| Crystal | Symmetry | Case | Theory | Remark | Energy of formation [eV] |
|---|---|---|---|---|---|
| Zn4CaSi3 | P4/mmm | neutral Si_i, 32-atom cell, chemical potentials of the pure elements | HSE06 | doubtful: it includes the strain energy of another functional's geometry | 2.95 |
| V2Mn2O7 | P-1 | neutral antisite vanadium on the manganese sublattice, 66-atom cell, chemical potentials of the pure elements | r2SCAN | - | -0.76 |
| NbBiBa2O6 | R3 | neutral V_Ba (site 2 of 2), 30-atom cell, chemical potentials of the pure elements | r2SCAN | - | 6.81 |
| HgScCsF6 | P312 | neutral F_i, 27-atom cell, chemical potentials of the pure elements | PBEsol | - | 0.29 |
| ordered Mg0.25Cd0.5Hg0.25Te | Pm | neutral V_Te (next to 3 Cd and 1 Mg), 32-atom cell, chemical potentials of the pure elements | PBEsol+D3(BJ) | doubtful: it includes the strain energy of another functional's geometry | 3.20 |
| RuPd3La2Ge4 | P-4m2 | neutral V_La, 30-atom cell, chemical potentials of the pure elements | HSE06 | doubtful: it includes the strain energy of another functional's geometry | 4.68 |
| Sn8CoCa2 | P4/mmm | neutral V_Sn (site 2 of 3), 33-atom cell, chemical potentials of the pure elements | PET-OMAD-S (machine-learned potential) | - | 0.38 |
| Mo5V3N8 | P2/m | neutral Vac_Mo (site 1 of 4), 32-atom cell, chemical potentials of the pure elements | r2SCAN+SOC | doubtful: it includes the strain energy of another functional's geometry | 2.75 |